DFT results

BHF2* dissociation to BHF* + F* at the (110) surface of molybdenum / harmonic transition-state theory on rev-vdW-DF2 (remark: this method missed its lab check on barriers) / log10(kf/s⁻¹) at 200 °C 9.9 / log10(kf/s⁻¹) at 300 °C 10.5 / log10(kf/s⁻¹) at 400 °C 10.9 / log10 of the reverse rate coefficient in s⁻¹ per surface site at 300 °C, for unit coverages of the reacting species 7.1 / reactive sticking coefficient at 300 °C (log10) 0.0
surface step HCOOH* + F* → HCOO* + HF* on the (0001) face of ruthenium / harmonic transition-state theory on rev-vdW-DF2 (remark: this method missed its lab check on barriers; a lower minimum lies just before the saddle) / log10 of the forward rate constant in site⁻¹ s⁻¹ at 200 °C and unit coverages 13.0 / log10 of the forward rate constant in site⁻¹ s⁻¹ at 300 °C and unit coverages 13.1 / log10 of the forward rate constant in site⁻¹ s⁻¹ at 400 °C and unit coverages 13.1